BaSr3Mg2As4 (No. 8), in the BaSr3Mg2P4 lattice | GW (G0W0@r²SCAN) | calculated VBM–CBM gap 1.9 eV
RbBrF2 (No. 166) | r²SCAN+D3(BJ) | calculated VBM–CBM gap 3.4 eV
Ba2SrTl2AsP3 (Cm), on the lattice of Ba2SrIn2AsP3 | MS1 | calculated VBM–CBM gap 0.1 eV
GdYIr3Ga (No. 160), under an applied pressure of 4 GPa | DFT-PBEsol | calculated VBM–CBM gap 0.0 eV
Ca2In3Sn (No. 8) | DFT-HSE06 | calculated VBM–CBM gap 0.0 eV
MoCo2 (Cmcm), at 20 GPa | mBEEF | calculated VBM–CBM gap 0.0 eV
Rb2AuF (No. 63) | CAM-B3LYP | calculated VBM–CBM gap 3.0 eV
SiC (No. 24), under an applied pressure of 5 GPa | DFT-r2SCAN | calculated VBM–CBM gap 0.0 eV [expt.: SiC (phase not stated) at ambient pressure: band gap 3.25 eV]